Computed values

Within r2SCAN with half a core hole, an O atom (neighbours Ga at 1.86 Å (which has 4 O), In at 2.12 Å (5 O), In at 2.14 Å (5 O); 2.19 Å from the defect) at an O vacancy (charge +2; the missing O was bonded to 1 In and 2 Ga; nearest metals Ga at 1.8 Å, Ga at 2.3 Å, In at 2.5 Å, In at 3.1 Å and In at 3.4 Å) in In-Ga-O in the amorphous phase (In:Ga at. ratio 1:1) (broadening of 1 eV, energy axis shifted so the ZnO peak matches experiment) (remark: such values missed their lab check; a learned potential made the glass) is found to have a photon energy at which the O K-edge absorption cross section first reaches 0.25 Mb of 531.82 eV, a centre of gravity of the oxygen K-edge X-ray absorption spectrum over 528–548 eV of 538.61 eV, a location of the 1st of 4 maxima in the O K-edge absorption cross-section of 533.6 eV, an energy of the 2nd of 4 maxima in the oxygen K-edge X-ray absorption spectrum of 535.5 eV, an energy of the 3rd of 4 absorption maxima at the oxygen K edge of 544.7 eV and an O K-edge XANES peak energy (peak 4 of 4) of 547.2 eV.